1. V2AlC MAX phase (P63/mmc): LDA elastic modulus C33 354 GPa, elastic modulus C44 166 GPa, elastic modulus C66 147 GPa
2. bcc sodium: optB88-vdW elastic modulus C33 8.8 GPa, elastic modulus C44 6.3 GPa, elastic modulus C66 6.3 GPa [observed: C44 = 4.2 GPa (cubic, single crystal, 298 K, adiabatic)]